Computed values

CoPt₆Ge (space group Fmmm) by r²SCAN → absolute value of the spin moment μS at the Co site (SOC included) 2.07 μ_B
ScAgIn₂ (space group P4/mmm) by r²SCAN → Bader partial charge averaged over Sc sites 1.44 e, Bader partial charge averaged over Ag sites -0.67 e, Bader partial charge averaged over In sites -0.38 e
PbUO4 (space group C2/c) by r²SCAN → average volume per atom 16 Å3/atom
MgZn5Ga2 (space group Immm) by r²SCAN → density of states at the Fermi level 0.26 per eV per atom
Ca2CrTaO6 (space group I4/m) by r2SCAN+U → magnetic moment per atom 0.0 μB/atom
Ag₂SnGeS₄ (space group Ama2) by r2SCAN shifted to the HSE06 gap → calculated absorption threshold measured from the band-gap energy 0.03 eV, photon energy at which the direct absorption coefficient reaches 10 μm⁻¹ 2.77 eV, coefficient of direct absorption for 589 nm light 0.00 per μm, ideal PCE at 0.5 μm absorber thickness (direct transitions only) 14.2 %
RbKSiTe₃ (space group P1̄) by r2SCAN+rVV10 → Bader volume averaged over Rb sites 30.2 Å3, Bader volume averaged over K sites 23.8 Å3, Bader volume averaged over Si sites 16.5 Å3, Bader volume averaged over Te sites 53.6 Å3
LiSr2Co2N3 (space group C2/c) by r²SCAN → calculated E_gap 0.7 eV
Pd₃Bi₂As₂ (space group P2₁/c) by r²SCAN → occupation n_4s per As atom 1.7, EF-referenced center of mass of the occupied As 4s partial DOS -11.27 eV, occupation n_4p per As atom 3.4, EF-referenced center of mass of the occupied As 4p partial DOS -3.62 eV
Pt₂IrTe₆ (space group C2/m) by r2SCAN+rVV10 → free-carrier plasma frequency 2.31 eV, Fermi velocity vF (rms) 4.01 ×10⁵ m/s, product of resistivity and mean free path 42.3 ×10⁻¹⁶ Ω m², minimum unscreened plasma frequency 1.75 eV, highest plasma frequency ωp in any direction 2.82 eV, product of bulk resistivity and mean free path (ρ0λ) along the optimal axis 29.7 ×10⁻¹⁶ Ω m²
Zr3TiCo8 (space group R3m) by r²SCAN → elastic constant C11 280 GPa, elastic constant C12 118 GPa, elastic constant C13 107 GPa, elastic constant C33 290 GPa, elastic constant C44 71.0 GPa, elastic constant C14 -14.6 GPa
La₂CoNiGe₄ (space group Amm2) by r²SCAN → Co–Ge nearest-neighbor distance 2.34 Å, Ni–Ge nearest-neighbor distance 2.35 Å, La–Ge nearest-neighbor distance 3.19 Å
AcZrRuO6 (space group P312) by r²SCAN → in-plane electron effective mass m*ab 5.8 m_0
SrAgSn₂ (space group Cmcm), 119Sn Mössbauer parameters by r²SCAN → δ(Sn) relative to CaSnO₃ or SnO₂ 2.31 mm/s, Sn quadrupole splitting -0.96 mm/s, principal component of the electric field gradient at the tin site 10.3 ×10²¹ V/m², EFG asymmetry parameter η at the Sn site 0.88
Mg₃NiAg₂In₃ (space group P6̄2m) by r²SCAN → magnitude of CQ(Ni) 6.18 MHz, highest ν_NQR(Ni) 3.09 MHz, principal component of the electric field gradient at the silver site 6.06 ×10²¹ V/m², EFG asymmetry parameter η at the Ag site 0.00, principal component of the electric field gradient at the indium site -5.45 ×10²¹ V/m², EFG asymmetry parameter η at the In site 0.58
LaNi₄Sn₂ (space group I4/mcm) by r²SCAN → lightness in the CIE L*a*b* color space 73, CIELAB a* 3, b* value -2, C* 4